Relaxed structures from a DFT study of these cases:
- tetrakis(dimethylamido)molybdenum adsorbed on a disordered RuO2 layer on Ru(0001), with 3.8 OH per nm² (a model of ruthenium's native oxide)
- the reaction O-H* + Mo(NMe2)4 → O-Mo(NMe2)3* + HNMe2 (Mo(NMe2)4 = tetrakis(dimethylamido)molybdenum) on a disordered RuO2 layer on Ru(0001), with 3.8 OH per nm² (a model of ruthenium's native oxide)
- the reaction Mo(NMe2)4 → C8H23MoN4* + H* (by C-H scission; Mo(NMe2)4 = tetrakis(dimethylamido)molybdenum) on a disordered RuO2 layer on Ru(0001), with 3.8 OH per nm² (a model of ruthenium's native oxide)

They can include metastable forms and reference structures, such as a clean host or a free molecule. Learned potentials proposed many of the starting structures, and made any amorphous part.

A slab (C8H30MoN4O35Ru91, net moment 4.4 μB), relaxed in r2SCAN+rVV10 with the first 25 atoms held:
169
Lattice="13.485 0 0 -6.7425 11.6784 0 0 0 30" pbc="T T F"
Ru 1.348 0.779 6
Ru 4.045 0.779 6
Ru 6.742 0.779 6
Ru 9.44 0.779 6
Ru 12.136 0.779 6
Ru 0 3.114 6
Ru 2.697 3.114 6
Ru 5.394 3.114 6
Ru 8.091 3.114 6
Ru 10.788 3.114 6
Ru -1.348 5.45 6
Ru 1.348 5.45 6
Ru 4.045 5.45 6
Ru 6.742 5.45 6
Ru 9.44 5.45 6
Ru -2.697 7.786 6
Ru 0 7.786 6
Ru 2.697 7.786 6
Ru 5.394 7.786 6
Ru 8.091 7.786 6
Ru -4.045 10.121 6
Ru -1.348 10.121 6
Ru 1.348 10.121 6
Ru 4.045 10.121 6
Ru 6.742 10.121 6
Ru 5.387 1.562 8.028
Ru 1.34 3.9 8.028
Ru 4.035 3.901 8.042
Ru 9.433 3.882 8.014
Ru -2.68 6.226 8.024
Ru -0.017 6.244 8.036
Ru -4.042 8.544 8.038
Ru 1.354 8.567 8.037
Ru 6.744 8.556 8.018
Ru -5.371 10.917 8.039
Ru -2.7 10.888 8.039
Ru 0.008 1.536 8.07
Ru 8.098 1.549 8.064
Ru 10.782 1.546 8.07
Ru 2.664 1.565 8.074
Ru -1.359 3.896 8.057
Ru 6.744 3.883 8.061
Ru 2.73 6.236 8.055
Ru 5.41 6.209 8.076
Ru 8.074 6.237 8.054
Ru -1.345 8.57 8.052
Ru 4.074 8.589 8.067
Ru -0.002 10.893 8.059
Ru 2.713 10.888 8.103
Ru 5.391 10.915 8.064
Ru 9.44 5.423 10.036
Ru 1.345 5.528 10.033
Ru 6.685 0.757 10.108
Ru 4.037 0.873 10.097
Ru 5.393 3.086 10.107
Ru 8.097 3.062 10.108
Ru 10.743 3.095 10.055
Ru -0.03 3.192 10.077
Ru 2.604 3.17 10.14
Ru 6.775 5.361 10.149
Ru -2.686 7.745 10.087
Ru 5.429 7.695 10.147
Ru -0.015 7.798 10.116
Ru 2.778 7.791 10.103
Ru 8.17 7.781 10.126
Ru 1.251 10.03 10.145
Ru -3.993 10.068 10.1
Ru 6.816 10.258 10.055
Ru 1.305 0.835 10.246
Ru 12.161 0.812 10.178
Ru 9.432 0.853 10.198
Ru -1.304 5.439 10.166
Ru 4.103 5.453 10.162
Ru -1.3 10.124 10.159
Ru 4.252 10.052 10.276
O 2.613 10.77 11.382
O -0.575 4.279 11.775
O -2.675 9.913 11.842
O 8.871 2.195 11.939
O 6.583 0.578 12.033
O 3.993 1.307 11.974
O 9.512 5.13 11.957
O 1.194 6.101 12.004
O 2.251 3.478 12.116
O 5.696 7.385 12.053
O 8.461 7.667 12.126
O 3.001 7.953 12.079
O 11.882 1.114 12.204
Ru 6.814 8.925 12.232
O 5.074 9.964 12.23
O 1.282 1.044 12.266
Ru 4.124 3.27 12.345
O 6.888 4.806 12.292
Ru -3.926 11.507 12.311
O 4.167 5.285 12.417
Ru 6.515 11.37 12.359
Ru 6.849 2.482 12.458
Ru -2.983 8.059 12.64
Ru -2.144 5.521 12.711
Ru -0.263 7.505 12.687
Ru 1.71 9.371 12.66
Ru -0.789 10.442 12.787
O -5.405 10.273 12.866
Ru 0.861 4.563 13.16
O 11 3.692 13.303
Ru 8.259 5.878 13.257
Ru 2.67 6.451 13.261
Ru 5.795 5.989 13.492
O 5.321 2.717 13.587
O -1.411 8.716 13.623
Ru 12.058 2.105 13.811
Ru 9.313 2.8 13.759
O -0.537 5.843 13.804
O -3.383 6.553 13.832
O 1.313 7.841 13.838
O 0.802 10.572 13.794
O -2.38 11.327 13.911
H 4.621 0.582 13.999
H 7.783 0.763 14.036
O 0.119 3.026 14.049
O 7.663 1.721 14.214
O 7.142 7.055 14.342
O 12.882 0.27 14.406
O 8.431 4.299 14.357
O 4.284 6.974 14.453
H -3.829 9.122 14.53
H 2.509 1.997 14.637
O 2.249 4.939 14.654
H 5.406 11.413 14.737
O 10.539 1.94 14.892
H 6.475 4.222 15.012
O 5.708 4.818 15.015
H -4.908 10.374 15.143
H 4.223 6.515 15.303
H 1.629 0.675 15.416
H 1.762 5.33 15.392
C -4.406 9.45 15.414
C 2.213 1.577 15.606
H 8.328 8.678 15.615
H 6.119 0.712 15.761
H 4.394 3.092 15.907
H 0.435 11.003 16.033
H 1.559 2.311 16.087
H -2.333 7.929 16.247
N 3.385 1.316 16.424
C 6.637 0.139 16.526
N -3.533 9.627 16.542
C 4.085 2.541 16.803
H 7.362 0.806 17.007
C -2.951 8.386 17.029
Mo -2.935 11.317 17.221
H -3.745 7.68 17.294
H 4.975 2.315 17.392
H 3.425 3.191 17.389
N -1.047 11.309 17.512
H -2.334 8.565 17.912
H 0.135 9.712 18.21
H -5.381 10.176 18.523
C -0.406 10.585 18.595
N -3.684 11.311 19.015
H 0.321 11.232 19.101
H 0.999 0.038 19.329
H -1.143 10.249 19.325
C -5.043 10.872 19.291
H 4.583 0.84 19.812
C 3.566 0.521 20.045
H 2.941 1.417 20.151
H -5.083 10.362 20.262
H 3.58 0.01 21.016

A slab (C6H23MoN3O35Ru91), relaxed in r2SCAN+rVV10 with the first 25 atoms held:
159
Lattice="13.485 0 0 -6.7425 11.6784 0 0 0 30" pbc="T T F"
Ru 1.348 0.779 6
Ru 4.045 0.779 6
Ru 6.742 0.779 6
Ru 9.44 0.779 6
Ru 12.136 0.779 6
Ru 0 3.114 6
Ru 2.697 3.114 6
Ru 5.394 3.114 6
Ru 8.091 3.114 6
Ru 10.788 3.114 6
Ru -1.348 5.45 6
Ru 1.348 5.45 6
Ru 4.045 5.45 6
Ru 6.742 5.45 6
Ru 9.44 5.45 6
Ru -2.697 7.786 6
Ru 0 7.786 6
Ru 2.697 7.786 6
Ru 5.394 7.786 6
Ru 8.091 7.786 6
Ru -4.045 10.121 6
Ru -1.348 10.121 6
Ru 1.348 10.121 6
Ru 4.045 10.121 6
Ru 6.742 10.121 6
Ru 5.383 1.563 8.031
Ru -1.36 3.899 8.05
Ru 1.34 3.908 8.027
Ru 4.037 3.902 8.04
Ru 9.43 3.882 8.014
Ru -2.677 6.226 8.024
Ru -0.012 6.244 8.048
Ru 2.723 6.227 8.048
Ru -4.042 8.545 8.042
Ru 1.349 8.569 8.029
Ru 6.748 8.555 8.02
Ru -5.374 10.919 8.041
Ru -2.702 10.889 8.04
Ru 0.006 1.533 8.063
Ru 8.096 1.55 8.066
Ru 10.777 1.546 8.07
Ru 2.664 1.562 8.071
Ru 6.742 3.883 8.061
Ru 5.41 6.209 8.076
Ru 8.073 6.238 8.057
Ru -1.341 8.568 8.053
Ru 4.077 8.591 8.065
Ru -0.004 10.892 8.061
Ru 2.711 10.889 8.101
Ru 5.387 10.914 8.064
Ru 9.436 5.423 10.032
Ru 6.678 0.759 10.107
Ru 4.028 0.879 10.106
Ru 5.386 3.089 10.112
Ru 8.095 3.06 10.115
Ru 10.742 3.099 10.052
Ru -0.033 3.178 10.059
Ru 2.594 3.159 10.124
Ru 6.775 5.364 10.15
Ru 1.361 5.531 10.06
Ru -2.683 7.74 10.089
Ru 5.435 7.703 10.146
Ru 0.009 7.796 10.138
Ru 2.759 7.797 10.07
Ru 8.171 7.779 10.141
Ru 1.247 10.031 10.147
Ru -4.001 10.069 10.104
Ru 6.814 10.249 10.052
Ru 1.303 0.833 10.241
Ru 12.157 0.804 10.166
Ru 9.426 0.857 10.2
Ru -1.295 5.435 10.178
Ru 4.099 5.464 10.158
Ru -1.305 10.12 10.166
Ru 4.248 10.059 10.275
O 2.596 10.79 11.385
O -0.653 4.174 11.746
O -2.69 9.933 11.823
O 8.826 2.197 11.944
O 9.488 5.087 11.937
O 6.55 0.625 12.037
O 3.993 1.333 11.986
O 2.979 8.076 12.012
O 2.218 3.441 12.108
O 1.329 5.986 12.07
O 5.721 7.399 12.065
O 11.865 1.105 12.191
O 8.422 7.659 12.176
Ru 6.822 8.953 12.238
O 5.085 9.978 12.223
O 1.281 1.047 12.276
Ru 4.096 3.295 12.337
O 6.887 4.847 12.304
Ru -3.921 11.527 12.337
O 4.179 5.334 12.366
Ru 6.526 11.383 12.37
Ru 6.831 2.528 12.488
Ru -2.987 8.066 12.599
Ru -2.169 5.451 12.686
Ru -0.143 7.407 12.657
Ru 1.679 9.439 12.683
Ru -0.809 10.507 12.783
O -5.392 10.277 12.906
Ru 0.783 4.387 13.128
Ru 8.284 5.876 13.259
Ru 2.836 6.607 13.294
O 10.977 3.67 13.375
Ru 5.79 6.056 13.487
O -1.364 8.674 13.453
O 5.288 2.791 13.633
O -0.529 5.764 13.744
Ru 12.022 2.047 13.836
Ru 9.28 2.756 13.779
O -3.36 6.551 13.777
O 0.736 10.609 13.828
O 1.376 7.879 13.855
O -2.451 11.281 13.884
H 4.537 0.509 14.131
H 7.676 0.767 14.093
O 7.593 1.735 14.243
O 0.056 2.982 14.174
O 4.317 7.015 14.312
O 12.82 0.22 14.386
O 8.428 4.313 14.468
O 2.267 4.981 14.459
O 7.236 6.833 14.683
H 5.358 11.341 14.709
H 5.657 3.913 14.785
O 10.479 1.859 14.894
O 5.812 4.835 15.087
H 1.867 5.281 15.284
H -2.195 5.914 15.879
H 10.452 4.369 15.994
H -3.426 7.914 16.024
Mo 7.547 5.35 16.167
H 5.368 7.453 16.16
C -2.903 5.335 16.478
N 9.317 6.038 16.613
H 8.099 1.764 16.671
H 5.679 2.421 16.85
C -3.944 7.452 16.874
H 9.332 2.999 16.967
H 8.598 7.972 17.026
N 7.347 3.675 17.139
C 5.632 7.438 17.213
C 8.353 2.642 17.276
C 6.037 3.196 17.541
H 5.314 4.011 17.546
H -2.465 5.172 17.472
N 6.623 6.419 17.493
H 6.008 8.429 17.502
H 4.722 7.249 17.798
H -3.308 7.577 17.759
H 8.418 2.327 18.326
H 6.092 2.749 18.541
C 6.939 6.335 18.904
H 7.615 5.504 19.097
H 7.417 7.262 19.248
H 6.024 6.2 19.495

A slab (C6H23MoN3O35Ru91), relaxed in r2SCAN+rVV10 with the first 25 atoms held:
159
Lattice="13.485 0 0 -6.7425 11.6784 0 0 0 30" pbc="T T F"
Ru 1.348 0.779 6
Ru 4.045 0.779 6
Ru 6.742 0.779 6
Ru 9.44 0.779 6
Ru 12.136 0.779 6
Ru 0 3.114 6
Ru 2.697 3.114 6
Ru 5.394 3.114 6
Ru 8.091 3.114 6
Ru 10.788 3.114 6
Ru -1.348 5.45 6
Ru 1.348 5.45 6
Ru 4.045 5.45 6
Ru 6.742 5.45 6
Ru 9.44 5.45 6
Ru -2.697 7.786 6
Ru 0 7.786 6
Ru 2.697 7.786 6
Ru 5.394 7.786 6
Ru 8.091 7.786 6
Ru -4.045 10.121 6
Ru -1.348 10.121 6
Ru 1.348 10.121 6
Ru 4.045 10.121 6
Ru 6.742 10.121 6
Ru 5.382 1.563 8.029
Ru 1.342 3.906 8.027
Ru 4.038 3.903 8.042
Ru 9.431 3.888 8.02
Ru -2.68 6.225 8.026
Ru -0.013 6.245 8.045
Ru 2.724 6.228 8.047
Ru -4.044 8.545 8.042
Ru 1.349 8.568 8.03
Ru 6.751 8.556 8.021
Ru -5.375 10.918 8.041
Ru -2.703 10.888 8.04
Ru 0.007 1.533 8.063
Ru 8.096 1.548 8.063
Ru 10.777 1.546 8.069
Ru 2.665 1.563 8.073
Ru -1.359 3.897 8.052
Ru 6.74 3.887 8.054
Ru 5.411 6.206 8.074
Ru 8.075 6.235 8.063
Ru -1.341 8.567 8.052
Ru 4.076 8.593 8.063
Ru -0.005 10.891 8.061
Ru 2.712 10.885 8.097
Ru 5.388 10.915 8.064
Ru 6.676 0.758 10.101
Ru 4.03 0.879 10.109
Ru 5.387 3.088 10.113
Ru 8.106 3.06 10.105
Ru 10.745 3.098 10.054
Ru -0.028 3.179 10.06
Ru 2.6 3.162 10.126
Ru 9.433 5.425 10.051
Ru 1.36 5.53 10.056
Ru -2.686 7.742 10.086
Ru 5.433 7.702 10.135
Ru 0.003 7.795 10.136
Ru 2.759 7.797 10.07
Ru 8.169 7.775 10.145
Ru 1.246 10.029 10.148
Ru -4.006 10.07 10.104
Ru 6.813 10.255 10.054
Ru 1.304 0.833 10.239
Ru 12.157 0.803 10.169
Ru 9.424 0.853 10.192
Ru -1.294 5.434 10.172
Ru 6.777 5.361 10.155
Ru 4.1 5.464 10.157
Ru -1.305 10.119 10.168
Ru 4.247 10.061 10.274
O 2.595 10.787 11.387
O -0.642 4.183 11.737
O -2.683 9.926 11.822
O 8.836 2.181 11.868
O 6.566 0.637 12.033
O 4.004 1.33 11.989
O 9.452 5.085 11.971
O 2.972 8.072 12.014
O 2.235 3.438 12.113
O 1.322 5.992 12.064
O 5.697 7.416 12.051
O 11.867 1.093 12.198
O 8.421 7.652 12.186
Ru 6.823 8.955 12.233
O 5.086 9.977 12.221
O 1.286 1.038 12.276
Ru 4.115 3.286 12.345
O 6.893 4.862 12.337
Ru -3.915 11.525 12.338
O 4.182 5.329 12.371
Ru 6.525 11.38 12.379
Ru 6.854 2.533 12.496
Ru -2.976 8.062 12.6
Ru -2.177 5.454 12.68
Ru -0.156 7.416 12.656
Ru 1.679 9.44 12.684
Ru -0.809 10.503 12.778
O -5.388 10.275 12.906
Ru 0.785 4.392 13.123
O 10.981 3.633 13.313
Ru 8.288 5.901 13.316
Ru 2.818 6.605 13.295
Ru 5.758 6.083 13.466
O -1.364 8.683 13.475
O 5.313 2.788 13.65
Ru 9.323 2.702 13.743
O -0.536 5.762 13.731
O -3.346 6.558 13.788
O 0.738 10.616 13.825
Ru 12.018 2.038 13.852
O 1.37 7.879 13.857
O -2.447 11.284 13.884
H 4.543 0.514 14.118
H 7.692 0.732 14.079
O 0.059 2.976 14.15
O 7.642 1.704 14.229
O 4.297 7.004 14.325
O 12.814 0.206 14.403
O 8.527 4.279 14.523
O 2.257 4.98 14.467
O 7.199 6.925 14.665
H 5.351 11.326 14.724
H 5.713 3.931 14.75
O 10.53 1.915 14.976
O 5.87 4.857 15.046
H 1.849 5.284 15.287
H 10.558 4.341 15.797
H -2.032 5.862 15.808
Mo 7.677 5.437 15.96
H 5.917 8.003 15.991
H -3.135 7.883 16.209
C -2.774 5.266 16.346
N 9.47 6.006 16.508
H 8.103 1.955 16.759
H 5.675 2.61 16.852
H 9.326 3.2 17.029
C -3.72 7.354 16.972
N 7.331 3.88 17.087
C 6.049 7.821 17.051
H 8.853 7.914 17.158
C 8.337 2.864 17.327
H -2.367 5.025 17.337
N 6.806 6.604 17.292
H 5.292 4.253 17.393
C 6.011 3.442 17.485
H 5.061 7.735 17.52
H 6.552 8.685 17.507
H -3.115 7.318 17.886
H 8.363 2.609 18.394
H 6.032 3.082 18.521
C 6.903 6.365 18.72
H 7.425 5.434 18.924
H 5.907 6.337 19.178
H 7.453 7.187 19.198

A slab (C8H30MoN4O35Ru91, net moment 6 μB), relaxed in r2SCAN+rVV10 with the first 25 atoms held:
169
Lattice="13.485 0 0 -6.7425 11.6784 0 0 0 30" pbc="T T F"
Ru 1.348 0.779 6
Ru 4.045 0.779 6
Ru 6.742 0.779 6
Ru 9.44 0.779 6
Ru 12.136 0.779 6
Ru 0 3.114 6
Ru 2.697 3.114 6
Ru 5.394 3.114 6
Ru 8.091 3.114 6
Ru 10.788 3.114 6
Ru -1.348 5.45 6
Ru 1.348 5.45 6
Ru 4.045 5.45 6
Ru 6.742 5.45 6
Ru 9.44 5.45 6
Ru -2.697 7.786 6
Ru 0 7.786 6
Ru 2.697 7.786 6
Ru 5.394 7.786 6
Ru 8.091 7.786 6
Ru -4.045 10.121 6
Ru -1.348 10.121 6
Ru 1.348 10.121 6
Ru 4.045 10.121 6
Ru 6.742 10.121 6
Ru 5.389 1.561 8.026
Ru 1.336 3.898 8.023
Ru 4.039 3.904 8.036
Ru 6.74 3.886 8.039
Ru 9.432 3.883 8.022
Ru -2.679 6.221 8.029
Ru -0.025 6.243 8.04
Ru 2.73 6.24 8.048
Ru -4.044 8.544 8.04
Ru -1.345 8.565 8.049
Ru 1.351 8.567 8.042
Ru 6.747 8.56 8.03
Ru -5.372 10.918 8.042
Ru -2.702 10.888 8.037
Ru 0 1.542 8.08
Ru 8.101 1.55 8.061
Ru 10.791 1.532 8.083
Ru 2.673 1.565 8.063
Ru -1.357 3.898 8.062
Ru 5.413 6.214 8.07
Ru 8.079 6.236 8.056
Ru 4.077 8.593 8.07
Ru -0.001 10.894 8.055
Ru 2.722 10.884 8.081
Ru 5.399 10.918 8.069
Ru 1.344 5.526 10.023
Ru 6.682 0.746 10.104
Ru 4.041 0.861 10.09
Ru 8.115 3.048 10.112
Ru 5.373 3.089 10.095
Ru 10.741 3.088 10.064
Ru -0.028 3.189 10.081
Ru 2.625 3.174 10.112
Ru 6.78 5.351 10.136
Ru 9.442 5.416 10.052
Ru 4.105 5.451 10.148
Ru -2.692 7.731 10.086
Ru 5.423 7.692 10.15
Ru -0.019 7.806 10.129
Ru 2.78 7.798 10.1
Ru 8.174 7.769 10.127
Ru 1.253 10.038 10.138
Ru -3.985 10.054 10.108
Ru -1.302 10.127 10.142
Ru 6.831 10.276 10.08
Ru 1.331 0.842 10.186
Ru 9.423 0.853 10.204
Ru -1.308 5.448 10.202
Ru 12.183 0.842 10.257
Ru 4.257 10.053 10.284
O 2.617 10.771 11.363
O 8.855 2.185 11.809
O -0.643 4.257 11.792
O -2.769 9.831 11.835
O 6.581 0.514 12.018
O 4.007 1.272 11.972
O 9.538 5.055 11.984
O 1.16 6.099 11.97
O 5.67 7.376 12.049
O 2.286 3.46 12.077
O 8.454 7.627 12.128
O 2.991 7.94 12.07
O 1.303 0.985 12.226
O 11.986 1.163 12.249
O 6.88 4.797 12.244
Ru 6.817 8.902 12.238
O 5.068 9.94 12.228
Ru 4.155 3.226 12.347
Ru 6.866 2.404 12.434
O 4.163 5.255 12.369
Ru 6.482 11.355 12.368
Ru -3.918 11.485 12.352
Ru -3.012 7.98 12.642
Ru -0.312 7.476 12.691
Ru 1.715 9.373 12.676
Ru -2.141 5.445 12.781
Ru -0.836 10.366 12.755
O -5.437 10.265 12.928
Ru 0.895 4.527 13.107
Ru 8.244 5.831 13.235
Ru 2.646 6.41 13.218
Ru 5.767 5.941 13.454
O 5.366 2.682 13.57
O 10.976 3.669 13.633
O -1.462 8.666 13.62
H 2.914 9.85 13.639
O -0.492 5.791 13.826
O 1.295 7.835 13.833
O 0.703 10.542 13.811
Ru 9.306 2.724 13.947
O 0.287 2.991 13.909
O -3.415 6.503 13.856
O -2.461 11.25 13.876
H 4.577 0.478 14.061
H 7.756 0.675 14.086
Ru 12.127 2.145 14.127
O 7.638 1.645 14.223
O 7.138 6.999 14.301
O 8.346 4.269 14.372
O 4.236 6.844 14.468
O 13.106 0.336 14.574
O 2.305 4.859 14.57
O 10.37 1.196 14.698
H 0.548 0.509 14.794
H 6.47 4.22 15.012
O 5.676 4.779 14.973
H 4.171 6.232 15.221
H 6.392 9.572 15.152
H 1.826 5.205 15.335
H 3.156 8.747 15.492
H 5.284 8.277 15.622
C 3.354 9.808 15.628
H 2.52 10.502 15.638
C 5.631 9.274 15.876
N 4.539 10.238 15.857
H -2.333 4.742 16.002
N -1.424 2.823 16.126
H -0.003 4.362 16.078
Mo 11.68 0.707 16.166
H 10.017 3.404 16.214
H 0.683 2.748 16.349
H -5.752 10.86 16.288
H 8.752 1.723 16.42
C 11.004 3.772 16.487
C -0.156 3.4 16.578
H 6.093 9.278 16.865
H 1.81 0.454 17.22
C -5.769 11.419 17.22
H 8.155 0.313 17.294
C 8.873 1.143 17.328
N 13.196 0.429 17.431
N 10.227 0.639 17.471
H 11.017 3.91 17.575
H -0.198 3.582 17.656
H -5.574 10.704 18.032
H 8.612 1.767 18.191
H 2.878 10.564 18.451
C 3.555 11.415 18.608
C -0.251 1.101 18.72
H 4.562 11.027 18.744
H 0.627 1.753 18.803
H 12.337 1.7 18.874
H 9.976 0.247 19.524
H -0.179 0.365 19.533

A slab (C8H30MoN4O35Ru91, net moment 5.4 μB), relaxed in r2SCAN+rVV10 with the first 25 atoms held:
169
Lattice="13.485 0 0 -6.7425 11.6784 0 0 0 30" pbc="T T F"
Ru 1.348 0.779 6
Ru 4.045 0.779 6
Ru 6.742 0.779 6
Ru 9.44 0.779 6
Ru 12.136 0.779 6
Ru 0 3.114 6
Ru 2.697 3.114 6
Ru 5.394 3.114 6
Ru 8.091 3.114 6
Ru 10.788 3.114 6
Ru -1.348 5.45 6
Ru 1.348 5.45 6
Ru 4.045 5.45 6
Ru 6.742 5.45 6
Ru 9.44 5.45 6
Ru -2.697 7.786 6
Ru 0 7.786 6
Ru 2.697 7.786 6
Ru 5.394 7.786 6
Ru 8.091 7.786 6
Ru -4.045 10.121 6
Ru -1.348 10.121 6
Ru 1.348 10.121 6
Ru 4.045 10.121 6
Ru 6.742 10.121 6
Ru 5.389 1.559 8.024
Ru -1.351 3.9 8.046
Ru 1.334 3.903 8.02
Ru 4.038 3.906 8.035
Ru 9.432 3.883 8.016
Ru -2.688 6.224 8.03
Ru -0.026 6.245 8.037
Ru -4.045 8.548 8.044
Ru -1.353 8.569 8.045
Ru 1.352 8.567 8.039
Ru 6.745 8.56 8.036
Ru -5.374 10.921 8.041
Ru -2.702 10.894 8.035
Ru 0 1.545 8.077
Ru 10.802 1.534 8.058
Ru 2.676 1.57 8.064
Ru 8.099 1.551 8.065
Ru 6.751 3.885 8.054
Ru 2.729 6.24 8.051
Ru 5.41 6.211 8.078
Ru 8.075 6.234 8.062
Ru 4.078 8.591 8.066
Ru 0 10.89 8.059
Ru 2.712 10.868 8.07
Ru 5.401 10.924 8.071
Ru 1.336 5.533 10.022
Ru 6.686 0.756 10.096
Ru 4.04 0.884 10.099
Ru 10.712 3.045 10.061
Ru 5.427 3.075 10.099
Ru -0.043 3.199 10.077
Ru 2.601 3.186 10.109
Ru 9.433 5.427 10.059
Ru -2.699 7.737 10.091
Ru -0.031 7.804 10.106
Ru 2.779 7.803 10.094
Ru 8.168 7.771 10.135
Ru 1.249 10.033 10.146
Ru -3.987 10.066 10.106
Ru -1.302 10.139 10.143
Ru 6.828 10.285 10.081
Ru 9.457 0.823 10.155
Ru 1.339 0.854 10.184
Ru 8.127 3.036 10.168
Ru -1.316 5.449 10.185
Ru 6.772 5.36 10.15
Ru 4.104 5.457 10.162
Ru 5.423 7.696 10.154
Ru 12.2 0.844 10.269
Ru 4.254 10.064 10.285
O 2.593 10.78 11.382
O 9.469 2.31 11.607
O -0.64 4.311 11.778
O -2.799 9.874 11.838
O 6.512 0.68 12.02
O 3.973 1.364 11.971
O 9.475 5.108 11.989
O 1.149 6.169 11.965
O 2.247 3.519 12.071
O 5.67 7.409 12.06
O 8.432 7.649 12.145
O 2.958 8.016 12.07
O 1.299 1.037 12.223
Ru 6.821 8.937 12.249
O 5.072 9.983 12.222
O 11.996 1.156 12.261
Ru 4.128 3.32 12.328
O 6.807 4.83 12.307
Ru -3.916 11.547 12.337
Ru 6.677 2.607 12.441
O 4.131 5.337 12.384
Ru 6.51 11.379 12.373
Ru -3.03 8.031 12.644
Ru -2.179 5.499 12.749
Ru -0.321 7.533 12.678
Ru 1.642 9.423 12.675
Ru -0.887 10.473 12.745
O -5.41 10.3 12.922
Ru 0.877 4.602 13.096
Ru 2.622 6.492 13.226
Ru 8.205 5.867 13.28
O 10.926 3.697 13.49
Ru 5.739 6.033 13.513
Ru 9.149 2.843 13.596
O -1.474 8.743 13.597
O 5.205 2.775 13.724
O -0.543 5.86 13.794
O 1.246 7.881 13.828
O 0.678 10.651 13.756
H 7.692 0.779 13.896
O 0.254 3.067 13.883
O -3.43 6.549 13.851
O -2.462 11.34 13.867
H 4.563 0.578 14.036
H 3.277 9.856 14.01
O 7.577 1.745 14.073
Ru 12.102 2.22 14.079
O 8.374 4.314 14.423
O 7.121 7.046 14.367
O 4.205 7.002 14.451
H 5.499 9.006 14.467
O 2.295 4.923 14.558
O -0.268 0.557 14.67
O 10.29 1.522 14.652
H 0.619 0.908 14.841
H 5.643 3.99 14.845
O 5.561 4.934 15.073
C 3.249 10.017 15.12
H 4.151 6.441 15.244
H 1.837 5.245 15.345
H 2.442 10.712 15.336
C 5.578 9.549 15.413
H 6.562 10 15.484
N 4.526 10.537 15.508
H 3.051 9.035 15.559
H -2.123 4.928 15.894
Mo 11.505 0.731 16.041
N -1.475 2.911 16.045
H 10.058 3.749 15.957
H 0.088 4.311 16.163
H 5.47 8.797 16.205
H 0.608 2.631 16.346
C 11.047 3.975 16.336
H 8.779 2.264 16.424
H -5.84 11.297 16.515
C -0.185 3.336 16.582
H 7.891 0.796 16.831
C 8.715 1.452 17.138
N 9.952 0.7 17.217
H 10.983 4.101 17.424
C 0.671 0.063 17.478
N 12.78 0.525 17.557
H 1.38 0.879 17.675
H -0.256 3.446 17.669
H 2.301 10.606 17.864
H 8.463 1.862 18.124
H -5.9 10.975 18.245
C 3.089 11.298 18.184
H 4.02 10.745 18.276
C 12.537 1.053 18.889
H 11.554 1.512 18.957
H 9.546 0.012 19.167
H -0.195 1.805 19.153
H 12.614 0.252 19.637
